According to r2SCAN+rVV10//rev-vdW-DF2, cyclo[C(CCH2)CHCH(O)CHCH] adsorbed on Ru(10-11) (remark: the same calculation in rev-vdW-DF2 missed its lab check) has a formation energy (against CH4(g), H2O(g) and H2(g)) of 6.27 eV.

At the rev-vdW-DF2 level, PF2 adsorbed on Si-terminated hexagonal MoSi2(10-11) (remark: this method missed its lab check; the surface itself rearranges) shows a formation energy (against HF(g), PH3(g) and H2(g)) of -2.05 eV.

At the optB88-vdW//rev-vdW-DF2 level, atomic Co adsorbed on Co/Si-terminated CoSi(100) (remark: the same calculation in rev-vdW-DF2 missed its lab check) shows a formation energy (against Co(s)) of 1.08 eV.

At the HISS level, the Cl-for-O substitution in amorphous In-Ga oxide with 3 In to every 1 Ga (parent site O, CN = 4: Ga 1.97 Å, In 2.12 Å, In 2.19 Å, In 2.32 Å, Fermi level: CBM, references: ½Cl2, ½O2) (remark: a learned potential made the glass; not checked against measurements; one site in one model; includes a lasting rearrangement of the glass) shows a formation energy (charge -1) of 3.32 eV.

According to RPBE//rev-vdW-DF2, HCO on the (111) surface of iridium precovered with 11.6 fluorine atoms per nm² (lateral cell area: 1.03 nm²) (remark: the same calculation in rev-vdW-DF2 missed its lab check on clean surfaces) has a formation energy (against CH4(g), H2O(g) and H2(g)) of 1.63 eV and a change in adsorption energy from the clean surface (positive if weaker) of -0.15 eV.

At the rev-vdW-DF2 level, adsorbed CH2C(CH2)C(CH)CH on the Ru/Si-terminated (110) surface of CsCl-type RuSi (remark: this method missed its lab check; the surface itself rearranges) shows a formation energy (against CH4(g) and H2(g)) of 6.96 eV.

According to DFT (r2SCAN), an O vacancy near the interface of SiO2 on Si3N4 (0.4 Å into the amorphous Si3N4 from interface 2, at a site bonded to 2 Si, Fermi level at the VBM of amorphous Si3N4, against O2 molecules) (remark: one site in one model; not checked against measurements) has a formation energy (charge +2) of 6.12 eV, a formation energy (charge +1) of 6.41 eV and a formation energy (charge 0) of 5.93 eV.

According to r2SCAN+rVV10//rev-vdW-DF2, RhCl(PF3) on the (111) surface of rhodium precovered with 6.0 chlorine atoms per nm² (lateral cell area: 1.01 nm²) (remark: the same calculation in rev-vdW-DF2 missed its lab check on clean surfaces; the layer rearranges into a higher form than its reference, and a lower one may exist; an adsorbed state may be short-lived; the slab's lower magnetic state isn't used) has a formation energy (against Rh(s), HCl(g), HF(g), PH3(g) and H2(g)) of -2.26 eV and a change in adsorption energy from the clean surface (positive if weaker) of 1.60 eV.